First-principles data

DFT-r2SCAN gives Ga2Sb (space group P63/mmc) (+2.4% uniaxial strain along [0001], other dimensions held) an avg. NN distance r_NN of 2.963 Å, a shortest Ga–neighbor distance in the first coordination shell of 2.905 Å and a longest Ga bond length in the first coordination shell of 3.287 Å.
DFT-HSE06 predicts that BeCuF4 (space group P21/c) (remark: doubtful: two programs disagree under PBEsol) has an avg. NN distance r_NN of 1.713 Å.